Crystal; Case; Theory; Remark; Log10 of the reaction probability per collision from the gas (300 °C, if the layer doesn't block it)
dissociation step O₂(a) → 2 O(a) over Ir(111) with an adlayer of 7.8 CO per nm²; in-plane cell area 1.03 nm²; harmonic transition-state theory on rev-vdW-DF2; "this method missed its lab check on clean surfaces' barriers; any barrier to entering the layer is left out"; 0.0